Calculated properties

We ran HSE06 on r2SCAN geometries on an O atom (bonded to 2 In, 1 Ga and 1 Zn; 2.70 Å from the defect) at an O vacancy holding one H (charge -1; as H on metal; the missing O was bonded to 3 In and 1 Zn; nearest metals In at 2.1 Å, Zn at 2.3 Å, In at 2.4 Å, In at 2.4 Å and In at 3.1 Å) in a-In–Ga–Zn–O with cation ratio In:Ga:Zn = 1:3:6 (remark: such values missed their lab check; a learned potential made the glass; it may ionize in a larger cell; metals trap two of the electrons, and in HSE06 such forms are almost never as stable as charge +1) and found that its quadrupole coupling C_Q of ¹⁷O is 2.71 MHz.

We ran rev-vdW-DF2 on the reaction Rh(acac)(cod)* + O* → Rh(CH3C(O)CHC(CH2)O)(cod)* + OH* on Rh(211) precovered with 7.9 O per nm² (1.78 nm² cell, acac: acetylacetonate, cod: 1,5-cyclooctadiene) (remark: the barrier may be too high, as the path starts above the reactants' lowest state; the layer rearranges into a higher form than its reference, and a lower one may exist) and found that its C-H distance in the transition state (breaking bond) is 1.48 Å, its H-O distance in the transition state (forming bond) is 1.16 Å, its magnitude of the transition state's imaginary frequency (rigid slab) is 896 cm-1, its net Bader charge on the adsorbate in the transition state is -0.30 e and its zero-point correction to the forward barrier is -0.17 eV.

When a shorted capacitor of wurtzite AlN (0001) between Pt(111) electrodes (8 cation planes thick, fcc Pt strained to fit the film, single domain, with 1/3 F added for each outermost cation at its top interface, polarized toward the top interface) is calculated with RPBE on r2SCAN+rVV10 geometries (remark: not checked against measurements; an electrode reconstructed; an electrode reconstructed in the reference capacitor), the shift of the top interface's electron barrier from the stoichiometric interface's is -0.55 eV.

We ran r2SCAN+rVV10 on rescaled r2SCAN geometries on F trapped at a vacancy in Os (space group P63/mmc) (vacancies in equilibrium, under 1 bar of F2, if no compound forms) (remark: not checked against measurements) and found that its log10 of the solubility in F atoms per host atom (100 °C) is -44.5, its log10 of the solubility in F atoms per host atom (400 °C) is -26.4 and its log10 of the solubility in F atoms per host atom (800 °C) is -18.0.

When gaseous GeHMeCl (name: chlorohydrido(methyl)germanium) is calculated with binary-encounter-Bethe (BEB) theory on G0W0 levels//ωB97X-D3(BJ) (remark: not checked against measurements), the electron-impact ionization rate coefficient (Maxwellian electrons, kT = 2 eV) is 3.6e-16 m³/s, the electron-impact ionization rate coefficient (Maxwellian electrons, kT = 3 eV) is 2.7e-15 m³/s, the electron-impact ionization rate coefficient (Maxwellian electrons, kT = 5 eV) is 1.7e-14 m³/s and the electron-impact ionization rate coefficient (Maxwellian electrons, kT = 10 eV) is 8.3e-14 m³/s.

When the gas-phase dissociative electron attachment e⁻ + PtHMe(cod) → PtMe(cod)⁻ (rearranged) + H (cod: 1,5-cyclooctadiene) is calculated with r2SCAN-D4//ωB97X-D3(BJ) (remark: not checked against measurements), the thermochemical threshold energy at 0 K is 2.35 eV.

We ran DD-PBE0 on HSE06 geometries on the complex formed by a scandium-for-gallium substitution and a gallium vacancy in wurtzite GaN (space group P6₃mc) (charge -1, spin 1, about Cs symmetry, nucleus: Sc with 4 N at 1.97 to 2.16 Å, part of the defect, 4.56 Å from the atom with the most spin) (remark: transition-metal guests' couplings missed their lab check) and found that its isotropic ⁴⁵Sc hyperfine coupling a is -0.63 MHz and its axial ⁴⁵Sc hyperfine coupling b (A∥ = a + 2b) is 0.81 MHz.

We ran PBEsol on Ti at the Σ3 (112)[1-10] symmetric tilt grain boundary of bcc W (one solute per 0.74 nm² of boundary area) (remark: only its sign in r2SCAN was checked against measurements) and found that its Rice-Wang change in the work of separation per solute atom (negative if embrittling) (solute at its most stable site on either fracture surface) is -0.46 eV.

We ran HSEsol on the complex formed by substitutional aluminum and a single vacancy in c-Si (ground-state configuration in each charge state) (remark: the spin is unsure) and found that its lowest principal value of the elastic dipole (positive if it expands the crystal) (charge -1, Fermi level at the valence band top) is -24.9 eV, its middle principal value of the elastic dipole (positive if it expands the crystal) (charge -1, Fermi level at the valence band top) is -8.1 eV and its highest principal value of the elastic dipole (positive if it expands the crystal) (charge -1, Fermi level at the valence band top) is -8.1 eV.

When C on O's site next to Si on Hf's site in monoclinic HfO2 (space group P21/c) (on the O site with 4 Hf neighbours at a mean 2.20 Å, net spin 0 μB at charge +2 and 1 μB at charge +1, in a metastable form at charge +2) is calculated with r2SCAN + one-dimensional multiphonon theory with HSE06 coupling (remark: it has rearranged away from the named sites; one charge is never the lowest (negative U); the host also self-traps holes; such values missed their lab check badly, and real capture can be far faster), the direct multiphonon capture cross-section at 300 K (hole capture at charge +1) is 1.4e-18 cm².

We ran r2SCAN+rVV10 on the reaction La-O + NH3 → La-NH2 + H-O of one molecule with one La-O bond in La₂Si₂O₇ (amorphous) (encounter complex at a typical 2.43 Å bond, attacked La 8-fold coordinated by O, leaving O bound to 1 Si and 2 La at 108° and 157° to the bond) (remark: a learned potential made the glass; other bonds change too) and found that its distance from the attacked La to the leaving O is 4.14 Å, its distance from the attacked La to the molecule's N is 3.09 Å, its distance from the molecule's N to the transferred H is 1.04 Å and its distance from the leaving O to the transferred H is 1.77 Å.

When monoclinic P21/c HfO₂ co-doped with Ca (6.25%) and Ta (12.5%) on the cation sublattice (zero stress, one Hf₂₆Ta₄Ca₂O₆₄ special quasirandom structure (SQS)) is calculated with r2SCAN+rVV10, the mean Bader charge of Ta is 3.02 e, the mean Bader charge of Hf is 2.72 e, the mean Bader charge of Ca is 1.58 e and the mean Bader charge of O is -1.34 e.

When a copper-for-silicon substitution in 3C-SiC (3C polytype, charge +1, spin 1, about C3v symmetry, nucleus: C with 3 Si at 1.87 to 1.89 Å and 1 Cu at 2.00 Å, 2.0 Å from the atom with the most spin, mean of 3 alike) is calculated with HSE06, the isotropic ¹³C hyperfine coupling a is 25.8 MHz, the axial ¹³C hyperfine coupling b (A∥ = a + 2b) is 17.6 MHz, the net spin on the atom (in its Voronoi cell) is 0.385 electrons, the net s spin on the atom (in its PAW sphere) is 0.014 electrons and the net p spin on the atom (in its PAW sphere) is 0.209 electrons.

When W on Hf's site next to interstitial H in HfZrO4 (space group Pc) (net spin 2 μB at charge -1 and 1 μB at charge -2, in a metastable form at charge -2) is calculated with r²SCAN (remark: the host also self-traps holes; such barriers missed their lab check, and real ones can be far lower), the classical capture barrier from the configuration-coordinate curves (hole capture at charge -2) is 2.39 eV.

When a single Pb adatom on monolayer h-BN is calculated with r2SCAN+rVV10 (remark: this method missed its lab check on barriers), the hopping diffusion barrier in the easiest direction is 0.159 eV.

We ran PBEsol + Landauer transport on Ti at the (221)[1-10] Σ9 STGB of fcc Ir (Ir-site substitution, solute areal density 4.51 nm⁻²) (remark: the same calculation in r2SCAN missed its lab check on pure metals' clean boundaries; may not be converged) and found that its specific resistance added to the clean boundary's is 0.272 fΩ m², its specific resistance is 0.883 fΩ m², its mean electron reflection probability is 63.5 % and its Landauer conductance per area is 0.7198 ×10¹⁵ S/m².

We ran r²SCAN on Ag on In's site in bixbyite In2O3 (space group Ia-3) (on the In site with 6 O neighbours at a mean 2.18 Å, net spin 0 μB at charge +2 and 1 μB at charge +1) (remark: the carrier changes its orbital on the way; such barriers missed their lab check, and real ones can be far lower) and found that its Marcus capture barrier (electron capture at charge +2) is 0.31 eV.

We ran PBEsol on r2SCAN geometries on the mean line of the regular Hf atoms 3 to 5.5 Å from the metal in the amorphous HfO2 in a stack of TiN(111)/amorphous HfO₂/TiN(111) with an excess of 5.2 O atoms nm⁻² (remark: one small model of the interface; the stack has a lower, rebuilt form; the frozen core made Hf's shifts 21% too large in test molecules) and found that its standard deviation over atoms of the initial-state Hf 4f shift is 0.33 eV.

When an osmium-for-gallium substitution in zinc-blende GaP (total magnetic moment 1 μB for q = 0 and 2 μB for q = -1) is calculated with HISS + one-dimensional multiphonon theory with HSE06 coupling (remark: the spin is unsure; from an extrapolated curve; other routes probably dominate; such values missed their lab check badly, and real capture can be far faster), the direct multiphonon capture cross-section at 300 K (electron capture at charge 0) is 1.4e-22 cm².

When the reaction Zr(OH)2* + F* + H2O(g) → Zr(OH)3* + HF(g) at a top Zr atom (originally bonded to 6 F) on β-ZrF4(100) (1.54 nm² cell) is calculated with HSE06-D3(BJ)//r2SCAN+rVV10 (remark: not checked against measurements), the reaction energy of the ligand's uptake is 0.38 eV.

When an O atom (bonded to 3 In; 3.62 Å from the defect) at an O vacancy (charge +2; the missing O was bonded to 2 In and 1 Ga; nearest metals Ga at 2.1 Å, In at 2.3 Å, In at 2.4 Å, In at 3.4 Å and In at 3.6 Å) in amorphous In-Ga oxide (In:Ga = 2:1) is calculated with r²SCAN (remark: not checked against measurements; a learned potential made the glass; without the cell's charged background, about 0.2 eV higher per unit of positive charge; with the core hole its sign may differ), the initial-state O 1s binding-energy shift (relative to its element's mean in the defect-free film) is -0.45 eV and the initial-state O 1s binding-energy shift (relative to the same atom without the defect) is 0.19 eV.

We ran r²SCAN on H at an interstitial site in amorphous In-Al-Zn oxide (In:Al:Zn = 3:1:2 at. ratio) (charge state -1, H bonded to two Zn atoms (1.68 and 1.76 Å), closest O 2.52 Å away from H) (remark: a learned potential made the glass; this method's wavenumbers just missed their lab check) and found that its highest harmonic wavenumber of H is 1416 cm-1 and its Bader charge of H is -0.44 e.

When an In atom (neighbours O at 2.02, 2.07, 2.08 and 2.27 Å; H at 2.44 Å; nearest metal Zn at 2.97 Å; 2.26 Å from the defect) at an O vacancy with one H 2.0 Å away (charge 0; as H on metal; the missing O was bonded to 1 In, 1 Ga and 1 Zn; the metals nearest to the vacant site are Ga at 1.7 Å, In at 2.3 Å, Zn at 2.6 Å, Zn at 2.9 Å and Ga at 3.4 Å) in a-In–Ga–Zn–O with cation ratio In:Ga:Zn = 2:1:1 is calculated with r²SCAN (remark: a learned potential made the glass; this form is never the stable one in HSE06), the net s spin on the atom (in its PAW sphere) is 0.003 electrons, the net p spin on the atom (in its PAW sphere) is 0.012 electrons and the net d spin on the atom (in its PAW sphere) is 0.009 electrons.

We ran DD-r2SCAN on the complex formed by a nitrogen-for-oxygen substitution and a titanium-for-zirconium substitution in monoclinic ZrO₂ (space group P2₁/c) (ground-state configuration in each charge state) (remark: its two charges lie on unlike sites or axes; not checked against measurements) and found that its transition level above valence band (+2/-1) is 2.37 eV, its pressure coefficient of the transition level's height above the valence band (+2/-1) is 2 meV/GPa and its pressure coefficient of the transition level's depth below the conduction band (+2/-1) is 0 meV/GPa.